Calculated properties

Crystal & Symmetry & System & Functional & Remark & Result \\
\hline
Ag$_7$Cu$_3$ & #166 & Vac$_\text{Cu}^{0}$ (6-fold site), 40-atom host supercell, Cu-rich regime & DFT-PBEsol & - & E$_f$ 1.2 eV \\
(0001) GaRhZn$_2$ surface & #194 & film thickness 15.8 Å & TM & - & average DOS within approximately ±0.2 eV of the Fermi level 0.477 states/eV per atom \\
Al$_2$BInP$_4$ & #5 & Ga$_\text{B}$, sublattice concentration 1/6 & optB86b-vdW & - & computed widest gap in the density of states around E$_F$ 0.662 eV; computed occupied-unoccupied gap 0.662 eV \\
SrZnB2O5 & C2 & neutral B interstitial, 27-atom cell & DFT-HSE06 & doubtful & computed widest gap in the density of states around E$_F$ 1.715 eV \\
BGO (bismuth germanate) & - & Cr$_\text{Bi}$, sublattice concentration 1/8 & DFT-r2SCAN & - & lattice constant a 10.42 Å; average distance from the dopant site to its 3 nearest neighbors 1.882 Å; ΔV$_{atom}$/V$_{atom}$ -3.365 % \\
Br$_4$I$_2$PdRb$_2$ & #139 & I$_\text{Br}^{0}$, simulation box of 36 atoms & PBEsol+DMFT & - & largest lasting magnetic moment of any d shell in the paramagnetic regime 0.019 μ_B; largest equal-time local magnetic moment of any d shell 0.870 μ_B \\
AgMnO4 & P21/c & (010) surface, 12.5 Å film & HSE12s & - & valence band maximum below the vacuum level 7.4 eV \\
BiRu3O6 & R3 & neutral O vacancy (4-fold site), 30-atom cell, from the pure elements & OFR2 & doubtful: it includes the strain energy of another functional's geometry & E$_f$ 2.5 eV \\
Ti2FeRh5B2 & P4/mbm & - & DFT-HSE06 & - & average DOS within approximately ±0.4 eV of the Fermi level 0.270 states/eV per atom; spin polarization around the Fermi energy -32.12 %; highest spin magnetic moment among all atomic sites 3.482 μ_B \\
Co$_3$IrNb$_2$ & #194 & - & MACE-MPA-0 (machine-learned potential) & - & ΔE$_f$ -0.3 eV per atom \\
Al$_2$Hf$_2$Ni$_3$Pd & #156 & Ni$_\text{Al}^{0}$ (next to 6 Ni), 32-site supercell, all Δμ = 0 relative to the elemental phases & PET-OMat-S (machine-learned potential) & - & E$_f$ 1.2 eV \\
CrNb & #221 & - & DFT-PBEsol & - & average DOS within approximately ±0.4 eV of the Fermi level 0.992 states/eV per atom \\
rhombohedral AlBiO$_3$ & #161 & Pd$_\text{Al}$, sublattice concentration 1/8 & r²SCAN+rVV10 & doubtful: it includes the strain energy of another functional's geometry & energy of substitution 8.4 eV \\
Y2Ni4ZnAs3 & P-4m2 & neutral Y vacancy, 30-atom cell, from the pure elements & DFT-HSE06 & doubtful: it includes the strain energy of another functional's geometry & E$_f$ 4.6 eV \\
selenium monosulfide & #19 & P$_\text{S}$ (site 2 of 2), sublattice concentration 1/16 & r²SCAN+D3(BJ) & - & total spin moment m$_s$ of the cell 1 μ_B; highest spin magnetic moment among all atomic sites 0.270 μ_B \\
rhombohedral aluminum carbide & #166 & Ir$_\text{Al}$ (4-fold site), sublattice concentration 1/36 & DFT-r2SCAN & - & energy of substitution 4.2 eV \\
stannous chloride & #12 & Vac$_\text{Sn}^{0}$ (5-fold site), 27-atom host supercell, Cl-rich regime & DFT-r2SCAN & doubtful: it includes the strain energy of another functional's geometry & E$_f$ -2.7 eV \\
(100) Ir$_3$Rh surface & #139 & film thickness 9.5 Å & HISS & - & work function φ 5.8 eV \\
(110) Cl$_2$HgO$_2$Pb$_2$ surface & #12 & film thickness 7.3 Å & DFT-HSE06 & - & E$_{vac}$ − E$_{CBM}$ 3.4 eV \\
(100) perovskite CrInO$_3$ surface & - & film thickness 5.4 Å & DFT-HSE06 & not the ground state & valence band maximum below the vacuum level 6.2 eV \\
CoNi2Al2 & - & (10-11) film, about 9 Å thick (on the ordered crystal's own axes), with In for the outermost Al & HSE12s & doubtful & spin polarization around the Fermi energy 4.13 %; highest spin magnetic moment among all atomic sites 1.849 μ_B \\
Ag$_4$AlZn$_5$ & #123 & - & BEEF-vdW & - & computed bandgap 0.0 eV \\
S$_8$Ta$_2$VW & #187 & Bi$_\text{Ta}$, sublattice concentration 1/6 & HSE06+D3(BJ) & doubtful & total spin moment m$_s$ of the cell 5.995 μ_B \\
KNa2P & Pmmn & (010) surface, 9.6 Å film & PBEsol+D3(BJ)-ATM & - & valence band maximum below the vacuum level 2.6 eV \\
PbSi$_4$ & #44 & - & DFT (LDA) & - & average DOS within approximately ±0.4 eV of the Fermi level 0.109 states/eV per atom \\
AtBi & #12 & As$_\text{Bi}$ (3-fold site), sublattice concentration 1/12 & SG4 & doubtful: it includes the strain energy of another functional's geometry & energy of substitution 0.1 eV \\
HfZrAg & P4/nmm & neutral Hf vacancy, 24-atom cell & DFT-PBEsol & - & average DOS within approximately ±0.4 eV of the Fermi level 0.899 states/eV per atom \\
Al$_2$InP$_3$ & #9 & - & DFT-PBEsol & - & harmonic average of the effective mass of holes over crystal directions 0.298 m_e; Voigt–Reuss–Hill shear modulus 40.91 GPa; Hill-averaged Young's modulus 104.8 GPa; ν (Hill average) 0.281; calculated Vickers hardness (empirical relation) 6.177 GPa; polycrystalline longitudinal sound velocity 6.380 km/s \\
Ge$_2$Pd$_3$RuSi$_2$ & #6 & - & DFT-PBEsol & - & computed bandgap 0.0 eV \\
BaBi$_2$Li$_4$ & #166 & - & DFT-PBEsol & - & cell volume per atom 25 A^3/atom \\
calcium orthovanadate & #12 & Ti$_\text{V}$, sublattice concentration 1/8 & DFT-r2SCAN & - & total spin moment m$_s$ of the cell 1 μ_B; highest spin magnetic moment among all atomic sites 0.658 μ_B \\
CaYRh2 & P4/mmm & (110) surface, 9.5 Å film & DFT-r2SCAN & - & average nearest-neighbor distance ⟨d$_{NN}$⟩ 2.822 Å; film thickness (nucleus to nucleus) 7.521 Å; minimum distance between any two atoms 2.721 Å \\